* interface between LaRh2 and AlSb(110): r²SCAN interfacial energy σ -0.02 J m⁻²
* Si3Ge with an a-Hf0.8Ge0.2O2 overlayer: dielectric-dependent PBE0 (remark: a learned potential made the glass; this method failed its lab check) calculated band gap of the dielectric 6.069 eV
* NiSi2(111) contact to Si(111) in the type-A epitaxial orientation, with phosphorus substituted for silicon at the interface, impurity sheet density 1.95×10¹⁴ cm⁻²: r²SCAN (remark: a lone dopant may differ; an idealized interface; this method failed its lab check) impurity energy at the interface relative to the Si interior -0.46 eV, impurity segregation energy (interface minus bulk NiSi2) -0.78 eV, transfer energy from bulk Si to bulk NiSi2 0.32 eV
* interface between VSi2 and Si(100), with P segregated at the interface: r²SCAN interfacial energy σ 1.58 J m⁻²